Calculated properties

| formula | space group | system | method | remark | result |
|---|---|---|---|---|---|
| Ba$_{2}$CuSi$_{2}$O$_{7}$ | P$\bar{4}$2$_{1}$m, No. 113 | - | r2SCAN+rVV10 | - | highest spin moment of any atom 0.700 Bohr magnetons |
| Ag$_{3}$P$_{11}$ | Cm, No. 8 | at 4.5 GPa | r²SCAN | - | m$_{h}$* (harmonic average over directions) 0.330 m0 |
| AuAl$_{3}$In$_{2}$Se$_{8}$ | P$\bar{4}$, No. 81 | - | GGA-PBEsol | without LO-TO splitting | highest phonon wavenumber at q = 0 (without LO–TO splitting) 383 1/cm |
| K2BaCd2Se4 | C2/m | - | HSE | - | theoretical VBM–CBM gap 2.21 eV |